Computed values

| Formula | Symmetry | Method | Result |
|---|---|---|---|
| orthorhombic FrRbS2 | Imm2, no. 44 | r2SCAN+rVV10 | main component V_zz of the EFG tensor at S 27.7 ×10²¹ V/m²; η of the EFG at S 0.03; S NQCC (absolute value) 46.4 MHz; highest ν_NQR(S) 23.2 MHz |
| monoclinic Bi2SbTe6Tl3 | C2/m, no. 12 | r2SCAN+rVV10 | mean Bader charge on thallium atoms 0.44 e; mean Bader charge on bismuth atoms 0.82 e; mean Bader charge on antimony atoms 0.66 e; mean Bader charge on tellurium atoms -0.60 e |
| tetragonal CaGa2La | P4/mmm, no. 123 | r2SCAN | formation energy per atom -0.5 eV/atom |
| monoclinic C4H6CuN8 | P21/c, no. 14 | r2SCAN+rVV10 | μ_0M_s 0.057 T |
| rhombohedral Al2CuPd4Y | R-3m, no. 166 | r2SCAN | Al 3p orbital occupancy per atom 2.2; barycentre of the filled part of the Al 3p band referenced to the Fermi energy -3.42 eV |
| rhombohedral Ag2AlF6Na | R-3, no. 148 | HSE06 | calculated bandgap 4.5 eV |
| AgSn4Te5 | I4/mmm | r2SCAN+rVV10 | N(E_F) including spin-orbit coupling 0.41 per eV per atom |
| tetragonal Pt5Rh | P4/mmm, no. 123 | r2SCAN | Fermi-level DOS projected onto Rh 4d orbitals (per eV per Rh atom) 1.55; Fermi-level DOS projected onto Pt 5d orbitals (per eV per Pt atom) 1.38 |